ScSi2TaO8 (I-4m2)
functional: MACE-MPA-0 (machine-learned potential)
second-order elastic constant C44: 86.80 GPa
Poisson's ratio ν_H in the Hill approximation: 0.299
polycrystalline longitudinal elastic wave velocity v_l: 7.945 km/s
polycrystalline shear wave velocity: 4.253 km/s
Debye temperature from elastic wave velocities: 640.6 K

TaSi3C4 (P3m1)
functional: SevenNet-0 (machine-learned potential)
second-order elastic constant C44: 78.99 GPa

Sn3Hf4 (P6/mmm)
functional: PET-OMat-S (machine-learned potential)
second-order elastic constant C44: 42.71 GPa

CrTaNbC3 (I4mm)
functional: SevenNet-l3i5 (machine-learned potential)
second-order elastic constant C44: 100.6 GPa
Poisson's ratio ν_H in the Hill approximation: 0.288
polycrystalline longitudinal elastic wave velocity v_l: 7.366 km/s
polycrystalline shear wave velocity: 4.018 km/s
Debye temperature from elastic wave velocities: 605.5 K

NbBiLi2O6 (R-3)
functional: SevenNet-0 (machine-learned potential)
second-order elastic constant C44: 67.50 GPa
Poisson's ratio ν_H in the Hill approximation: 0.242
polycrystalline longitudinal elastic wave velocity v_l: 5.414 km/s
polycrystalline shear wave velocity: 3.157 km/s
Debye temperature from elastic wave velocities: 458.5 K

AlScCu2O4 (P-3m1)
functional: MACE-MPA-0 (machine-learned potential)
second-order elastic constant C44: 25.59 GPa

Pt4SiGe3 (I4mm)
functional: MACE-MPA-0 (machine-learned potential)
second-order elastic constant C44: 26.71 GPa
Poisson's ratio ν_H in the Hill approximation: 0.379
polycrystalline longitudinal elastic wave velocity v_l: 3.989 km/s
polycrystalline shear wave velocity: 1.763 km/s
Debye temperature from elastic wave velocities: 236.3 K

Al2Ti8C3N3 (P-3m1)
functional: MACE-MPA-0 (machine-learned potential)
second-order elastic constant C44: 132.6 GPa